DFT results

RPBE//rev-vdW-DF2 gives the reaction Mo(C6H6)* → Mo* + C6H6* on Mo/Si-terminated tetragonal MoSi2(110) a barrier height from the adsorbed reactant to the transition state of 2.01 eV.
r2SCAN+rVV10//rev-vdW-DF2 predicts that AlHCl* → AlH* + Cl* on the Al-terminated Ni₂Al₃(101̄1) surface (remark: the same calculation in rev-vdW-DF2 missed its lab check) has a barrier height from the adsorbed reactant to the transition state of 0.28 eV.
rev-vdW-DF2 predicts that the reaction SiH₂Cl₂* → SiH₂Cl* + Cl* on Si-terminated TaSi₂(101̄2) precovered with 3.9 N(CH₃)₂ per nm² (slab area 1.53 × 10⁻¹⁴ cm² per cell) (remark: this method missed its lab check on clean surfaces' barriers; an adsorbed state may be short-lived; it may split as it lands; the layer rearranges into a higher form than its reference, and a lower one may exist; further bonds break past the saddle) has a barrier height from the adsorbed reactant to the transition state of 0.77 eV.
rev-vdW-DF2 predicts that the elementary step *SiCl₄ → *SiCl₃ + *Cl on Si-terminated C54-TiSi₂(111) in the presence of 8.8 preadsorbed CH₃ per nm² (slab area 1.36 × 10⁻¹⁴ cm² per cell) (remark: this method missed its lab check on clean surfaces' barriers; the surface itself rearranges; may include a further rebuilding of the surface; the barrier may be too low, as DFT didn't follow the whole path) has a barrier height from the adsorbed reactant to the transition state of 1.62 eV and an apparent activation barrier, referenced to the gas-phase reactant of 1.28 eV.
rev-vdW-DF2 gives dissociation of adsorbed H₂O₂ into 2 adsorbed OH on Co(0001) (remark: this method missed its lab check; only an estimate, as no saddle converged) a barrier height from the adsorbed reactant to the transition state of 0.09 eV and an apparent activation barrier, referenced to the gas-phase reactant of -0.48 eV.
optB88-vdW//rev-vdW-DF2 gives the elementary step CCCHCHCC* + * → CCHCHCC* + C* on Rh(100) (remark: the same calculation in rev-vdW-DF2 missed its lab check) a barrier height from the adsorbed reactant to the transition state of 1.33 eV.
optB88-vdW//rev-vdW-DF2 gives *Ir(CH₂CHCH₂)₃ → *Ir(CH₂CHCH₂)₂ + *CH₂CHCH₂ on Ir(111) (CH₂CHCH₂ precoverage 3.1 nm⁻²) (slab area 1.61 × 10⁻¹⁴ cm² per cell) (remark: the same calculation in rev-vdW-DF2 missed its lab check on clean surfaces' barriers) a barrier height from the adsorbed reactant to the transition state of 0.46 eV.
rev-vdW-DF2 predicts that the reaction Co(tmeda)Cl2* → Co(CH3N(CH3)CH2CHN(CH3)CH3)Cl2* + H* on Co/Si-terminated CoSi2(110) (tmeda: tetramethylethylenediamine) (remark: this method missed its lab check; a much lower path may exist; further bonds break past the saddle) has a barrier height from the adsorbed reactant to the transition state of 1.06 eV and an apparent activation barrier, referenced to the gas-phase reactant of -1.39 eV.
rev-vdW-DF2 predicts that *MoO₂Br₂ → *MoO₂Br + *Br on Mo(110) predosed with zinc to 14.3 atoms nm⁻² (slab area 1.12 × 10⁻¹⁴ cm² per cell) (remark: this method missed its lab check on clean surfaces' barriers) has a barrier height from the adsorbed reactant to the transition state of 0.02 eV, an apparent activation barrier, referenced to the gas-phase reactant of -1.30 eV and a TS energy shift, covered minus clean surface, gas-referenced of 3.88 eV.
r2SCAN+rVV10//rev-vdW-DF2 gives the dissociation of adsorbed CH₃C(CH₃)NCCH₃ into adsorbed CH₃C(CH₃)N and CH₃C on the Al-terminated NiAl(100) surface (remark: the same calculation in rev-vdW-DF2 missed its lab check; a structure isn't fully relaxed) a barrier height from the adsorbed reactant to the transition state of 0.55 eV.
RPBE//rev-vdW-DF2 gives cleavage of SiH₃Cl* into SiH₃* and Cl* on CsCl-structured RuSi(110) with Ru/Si termination and 13.4 preadsorbed O per nm² (slab area 0.97 × 10⁻¹⁴ cm² per cell) (remark: the surface itself rearranges; the layer rearranges into a lower form than its reference; it may split as it lands; the layer has a lower arrangement that the search missed; the barrier may be too high, as the path starts above the reactants' lowest state; counts from the reactant's rearranged layer; the top may be too high, as its layer is in a higher form than the reactant's; may include a further rebuilding of the surface; the reactant is unbound in this method, so this means little) a barrier height from the adsorbed reactant to the transition state of 3.09 eV.
optB88-vdW//rev-vdW-DF2 gives the reaction NbF5* → NbF4* + F* on Si-terminated NbSi2(10-12) precovered with 9.8 H per nm² (1.53 nm² cell) (remark: the same calculation in rev-vdW-DF2 missed its lab check on clean surfaces' barriers; it may split as it lands; the layer rearranges into a higher form than its reference, and a lower one may exist) a barrier height from the adsorbed reactant to the transition state of 0.47 eV.
RPBE//rev-vdW-DF2 predicts that the dissociation of adsorbed Al(CH₃CH(CH₂)CH₃)3I into adsorbed Al(CH₃CH(CH₂)CH₃)3 and adsorbed I on Al/Cu-terminated η2-CuAl(001), indexed with b < c < a has a barrier height from the adsorbed reactant to the transition state of 0.28 eV.
RPBE//rev-vdW-DF2 predicts that elementary dissociation Al(CH₃CH(CH₂)CH₃)3* → Al(CH₃CH(CH₂)CH₃)2* + CH₃CH(CH₂)CH₃* on RuAl(100) terminated by Al (remark: the reactant is unbound in this method, so this means little) has a barrier height from the adsorbed reactant to the transition state of 0.34 eV.
r2SCAN+rVV10//rev-vdW-DF2 gives the reaction Al(C2H5)2(MeCp)* → Al(C2H5)2* + (MeCp)* on Al-terminated D023-ZrAl3(110) (remark: the same calculation in rev-vdW-DF2 missed its lab check; a reactant or product has no intact minimum) a barrier height from the adsorbed reactant to the transition state of 0.29 eV and an apparent activation barrier, referenced to the gas-phase reactant of -0.93 eV.
RPBE//rev-vdW-DF2 gives Hf(HCl)(NH₂)Cl₂* formation from Hf(NH₃)Cl₃* on Hf/N-terminated HfN(100) a barrier height from the adsorbed reactant to the transition state of 1.65 eV.
optB88-vdW//rev-vdW-DF2 gives the reaction [CH3][N]1[SiH]2[N]([CH3])[C]12[CH3]* → [CH3][N]1[Si]2[N]([CH3])[C]12[CH3]* + H* on Ni(111) (remark: the same calculation in rev-vdW-DF2 missed its lab check; it probably has a faster way to split) a barrier height from the adsorbed reactant to the transition state of 0.04 eV and an apparent activation barrier, referenced to the gas-phase reactant of -3.51 eV.
RPBE//rev-vdW-DF2 predicts that the reaction Ru(cod)(CO)3* → Ru(cyclo[CCH2CH2CHCHCH2CH2CH])(CO)3* + H* on Ru(0001) precovered with 7.5 CO per nm² (1.59 nm² cell, cod: 1,5-cyclooctadiene) (remark: a ligand is bound by another atom than usual; the reactant is unbound in this method, so this means little) has a barrier height from the adsorbed reactant to the transition state of 0.95 eV.
optB88-vdW//rev-vdW-DF2 gives the formation of SiClN(CH₃)₂* and Cl* from adsorbed SiCl₂N(CH₃)₂ on (010)-oriented ScSi with Sc/Si surface termination (Miller indices for c < a < b) (remark: the same calculation in rev-vdW-DF2 missed its lab check; the saddle has no imaginary mode on a rigid slab) a barrier height from the adsorbed reactant to the transition state of 0.00 eV.
optB88-vdW//rev-vdW-DF2 gives the reaction SiH3Cl* → SiH3* + Cl* on Ni-terminated δ-Ni2Si(100) (axes b < a < c) precovered with 2.9 PF3 per nm² (1.05 nm² cell) (remark: the same calculation in rev-vdW-DF2 missed its lab check on clean surfaces' barriers; an adsorbed state may be short-lived; it may split as it lands; the barrier may be too high, as the path starts above the reactants' lowest state; the layer rearranges into a higher form than its reference, and a lower one may exist) a barrier height from the adsorbed reactant to the transition state of 0.66 eV.
rev-vdW-DF2 gives the reaction H2* → 2 H* on Co/Si-terminated CoSi(100) precovered with 17.9 H per nm² (1.17 nm² cell) (remark: this method missed its lab check on clean surfaces' barriers; getting through the layer probably has a higher barrier) a barrier height from the adsorbed reactant to the transition state of 0.12 eV, a reverse Ea relative to isolated adsorbed products of 0.09 eV and an apparent activation barrier, referenced to the gas-phase reactant of 0.05 eV.
optB88-vdW//rev-vdW-DF2 gives the reaction SiCl3N(CH3)2* → SiCl2N(CH3)2* + Cl* on Ni/Si-terminated NiSi(010) (axes b < a < c) (remark: the same calculation in rev-vdW-DF2 missed its lab check) a barrier height from the adsorbed reactant to the transition state of 0.29 eV and an apparent activation barrier, referenced to the gas-phase reactant of -0.51 eV.
r2SCAN+rVV10//rev-vdW-DF2 gives the surface reaction SiCl₂I_ads → SiCl₂_ads + I_ads on Ti₅Si₃(0001), Si/Ti termination (remark: the same calculation in rev-vdW-DF2 missed its lab check; run without spin, with rev-vdW-DF2's change with spin added; the program warned about an electronic state) a barrier height from the adsorbed reactant to the transition state of 0.74 eV.
r2SCAN+rVV10//rev-vdW-DF2 predicts that the dissociation of adsorbed SiBr₂N(CH₃)₂ into adsorbed N(CH₃)₂ and SiBr₂ on the Si-terminated Mo₅Si₃(110) surface (remark: the same calculation in rev-vdW-DF2 missed its lab check) has a barrier height from the adsorbed reactant to the transition state of 0.62 eV.